First-principles data

PBEsol on HSE06 geometries gives the Zn–N complex (ZnSi–NSi) in Si (charge 0, spin 1/2, about Cs symmetry, nucleus: Si with 4 Si at 2.36 to 2.37 Å, 3.85 Å from the atom with the most spin, mean of 2 alike) an atomic spin population (Voronoi partitioning) of 0.016 electrons.

PBEsol on HSE06 geometries predicts that an interstitial O atom (Oᵢ) in 4H-SiC (4H polytype, charge +1, spin 1/2, about Cs symmetry, nucleus: Si with 4 C at 1.86 to 1.89 Å, 4.41 Å from the atom with the most spin, mean of 2 alike) has an atomic spin population (Voronoi partitioning) of 0.009 electrons.

DD-PBE0 on HSE06 geometries predicts that C on O's site next to F on O's site in monoclinic HfO2 (P21/c) (charge 0, spin 1/2, on the O site with 4 Hf at a mean 2.20 Å and the O site with 3 Hf at a mean 2.08 Å, about C1 symmetry, nucleus: Hf with 5 O at 2.07 to 2.17 Å, 1 F at 2.21 Å and 1 C at 2.23 Å, 2.23 Å from the atom with the most spin) (remark: this charge is never the stable one) has an atomic spin population (Voronoi partitioning) of 0.065 electrons.